| compound | space group | method | volume [Å³ per atom] |
|---|---|---|---|
| MgBeTe2 | I-42d, #122 | r2SCAN+rVV10 | 27 |
| KIrS2 | P6_3/mmc, #194 | r2SCAN+rVV10 | 20 |